Computed values

crystal	space group	system	method	remark	A_iso(¹⁸³W) [MHz]
monoclinic hafnia	P21/c, monoclinic	tungsten interstitial defect, charge -3, spin 1/2, about C1 symmetry, nucleus: W with 4 O at 2.09 to 2.23 Å and 6 Hf at 2.57 to 2.75 Å, part of the defect and with the most spin	PBEsol on HSE06 geometries	transition-metal guests' couplings missed their lab check; this charge is never the stable one; much of the isotropic part may be the PAW potential's error; the PAW potential made test molecules' isotropic parts too large; the orbital term is left out, and may be large; the isotropic part lacks core polarization	349